| crystal | symmetry | system | experimental value | method | remark | result |
|---|---|---|---|---|---|---|
| BaSnO3 | R-3 | (11-20) surface, 8.5 Å film | BaSnO3 (Pm-3m): ionisation energy = 7.01 eV | r²SCAN+D3(BJ) | - | valence band maximum below the vacuum level 5.7 eV |
| niobium(II) sulfide | P3m1, No. 156 | Ba_Nb, substitution level 1/18 | - | MACE-MPA-0 (machine-learned potential) | - | substitutional energy 2.4 eV |
| Cs3Ag2Cl3Br2 | I4/mmm, No. 139 | (100) facet, 5.1 Å thin film | - | HISS | - | valence band maximum below the vacuum level 6.7 eV |
| Hf2CrIn | P4/mmm, No. 123 | (110) facet, 11.5 Å thin film | - | HSE06 | - | calculated bandgap energy 0.0 eV |
| VAl5 | - | (10-10)-oriented film, ~13 Å slab cut parallel to the {11-20} planes of the hexagonal parent structure | - | PBEsol | - | WF 4.0 eV |
| In6Al3GaP10 | C2, No. 5 | - | - | LDA | - | directionally averaged hole effective mass (harmonic mean) 0.196 m_0 |
| Mn2ZnC | P6_3/mmc, No. 194 | (10-10) facet, 9.7 Å thin film | - | PBEsol | - | surface energy per unit area 2.6 J m⁻² |
| Pt4Pd4Bi | I4/mmm, No. 139 | - | - | r²SCAN+SOC | - | average DOS within approximately ±0.2 eV of the Fermi level 0.879 states/eV per atom |
| MgPb3S2Se2 | R-3m | - | - | MS1 | doubtful: it includes the strain energy of another functional's geometry | formation energy from the elements -0.7 eV atom⁻¹ |
| Rh7Pd | Fm-3m, No. 225 | Cd_Pd, substitution level 1/4 | - | MACE-MPA-0 (machine-learned potential) | - | substitutional energy 0.1 eV |
| MgMn2O8 | P-3m1, No. 164 | two-dimensional structure, 3-layer slab | - | r²SCAN+rVV10 | - | valence band maximum below the vacuum level 8.7 eV |
| La2Pd2Au3 | C2/m, No. 12 | (001) facet, 13.4 Å thin film | - | HSEsol | - | average DOS within approximately ±0.2 eV of the Fermi level 0.411 states/eV per atom |
| IrRh3Cu3 | P6_3/m, No. 176 | Vac_Cu^{×}, 28-atom host supercell | - | r2SCAN | - | mean radial displacement of the defect's first coordination shell (positive outward) -0.020 Å; maximum change in position of a host atom 0.041 Å |
| TaNb3O10 | P1, No. 1 | - | - | HSE06 | - | lattice constant a 3.822 Å; b 6.710 Å; lattice parameter c 7.894 Å |
| LiC2HO2 | P-1, No. 2 | (010) facet, 4.7 Å thin film | - | N12 | - | CBM depth below vacuum 2.8 eV |
| SrCa2Al | P4mm, No. 99 | (110) facet, 5.4 Å thin film | - | PBEsol | doubtful | average DOS within approximately ±0.2 eV of the Fermi level 1.024 states/eV per atom |
| Nb2Ni | I4/mcm, No. 140 | (100) facet, 9.2 Å thin film | - | LDA | - | WF 3.9 eV |
| RbKPtTe2 | Imm2, No. 44 | - | - | evGW0@r²SCAN | - | calculated largest energy gap near the Fermi level 2.079 eV; calculated E_LUMO − E_HOMO 2.079 eV |
| U2Fe2Sn | P4/mbm, No. 127 | (100) facet, 7.2 Å thin film | - | r2SCAN | doubtful | magnetic moment per atom 0.5 μB per atom |
| Ni2AuZn | P4/mmm, No. 123 | Au_Zn^{×}, 32-atom host supercell | - | PBEsol | - | average DOS within approximately ±0.4 eV of the Fermi level 1.057 states/eV per atom; spin polarization near the Fermi level -22.74 %; total spin magnetic moment of the cell 3.607 μ_B; max. atomic spin moment m_s 0.240 μ_B |
| PdPtSb2 | P-3m1 | (10-10) surface, 14.3 Å film | - | HSE06 | - | calculated bandgap energy 0.0 eV |
| Ca2CdBi2 | Cmc2_1, No. 36 | (100) facet, 9.5 Å thin film | - | HSE03+SOC | - | valence band maximum below the vacuum level 3.7 eV |
| Y2PTe | P6_3/mmc, No. 194 | (11-20) facet, 10.1 Å thin film | - | PBEsol | - | surface energy per unit area 1.2 J m⁻² |
| MgSiPAs | Cc, No. 9 | (010) facet, 8.3 Å thin film | - | HISS | doubtful: it includes the strain energy of another functional's geometry | surface energy per unit area 0.9 J m⁻² |